{"formula": "reaction Rh(hfac)(CO)2(g) + 7 H2O(g) → Rh(s) + CF3CHO(g) + 5 CO2(g) + 11/2 H2(g) + 3 HF(g)", "case": "hfac: hexafluoroacetylacetonate", "xc": "CCSD(T) with measured sublimation enthalpies", "enthalpy of reaction at 298 K [eV]": 0.24}
{"formula": "OH-terminated wz-CoO(0001), 5.7 bridge-bonded OH per nm², a model for cobalt's native oxide", "case": "reaction O-H* + HfCl4 → O-HfCl3* + HCl, 1.40 nm² cell, gas at 10 Pa", "xc": "transition-state theory on rev-vdW-DF2//r2SCAN+rVV10", "remark": "this method missed its lab check on sticking probabilities; includes a rearrangement of the surface; other bonds change too; the products lie above the transition state; the saddle covers only an earlier part of the step; the saddle covers only part of the step; this method nearly closes the oxide's gap; with estimated vibrations", "log10 of the net rate per site in s⁻¹ at 150 °C, ignoring competing reactions": 2.6, "log10 of the net rate per site in s⁻¹ at 250 °C, ignoring competing reactions": 4.0, "log10 of the net rate per site in s⁻¹ at 350 °C, ignoring competing reactions": 4.1, "log10 of the net rate per site in s⁻¹ at 450 °C, ignoring competing reactions": 4.0}
{"formula": "BuPO3H2 adsorbed on amorphous SiO2 with 4.1 F per nm²", "case": "coverage 0.69 per nm², intact", "xc": "HSE06-D3//r2SCAN+rVV10", "remark": "not checked against measurements; one small patch, and a learned potential made the glass; the surface is metastable, as it has a lower form", "ΔE_ads (negative means binding) [eV]": -1.50}
{"formula": "periclase (magnesium oxide)", "case": "complex formed by a boron atom occupying a magnesium lattice site and an oxygen vacancy defect, in its lowest form at each charge", "xc": "DFT-HSE06", "remark": "not checked against measurements", "V_rel (q = +2, EF = VBM) [Å³]": 5.9, "trace of the relaxation volume tensor for q = +2, EF at the CBM [Å³]": 26.6}